{"compound": "rhombohedral ZrAl2SrO6", "space_group": "R32", "method": "rigid-ion Morse (force field)", "remark": "without LO-TO splitting", "ω_max(Γ) [cm-1]": 903}
{"compound": "Sb2SeTe2", "system": "nanosheet, biaxial strain ε_∥ = +0.5%", "method": "PBE", "remark": "without LO-TO splitting", "ω_max(Γ) [cm-1]": 178}
{"compound": "orthorhombic Mo3W4", "space_group": "Fmm2", "method": "PET-OMAD-S (machine-learned potential)", "remark": "without LO-TO splitting", "ω_max(Γ) [cm-1]": 243}
{"compound": "VWS4", "system": "nanosheet, biaxial strain ε_∥ = +2.4%", "method": "PBEsol", "remark": "without LO-TO splitting", "ω_max(Γ) [cm-1]": 404}
{"compound": "CuPt-ordered InP0.5As0.5", "space_group": "R3m", "system": "[0001] axis strained by +1%, remaining dimensions unchanged", "method": "PBEsol", "remark": "without LO-TO splitting", "ω_max(Γ) [cm-1]": 295}
{"compound": "hcp Hf", "space_group": "P6_3/mmc", "method": "r2SCAN", "remark": "without LO-TO splitting", "ω_max(Γ) [cm-1]": 94}
{"compound": "tetragonal InAgS2", "method": "SevenNet-l3i5 (machine-learned potential)", "remark": "without LO-TO splitting", "ω_max(Γ) [cm-1]": 295}
{"compound": "trigonal Al2Pt9Ge", "space_group": "P-3m1", "method": "SevenNet-l3i5 (machine-learned potential)", "remark": "without LO-TO splitting", "ω_max(Γ) [cm-1]": 225}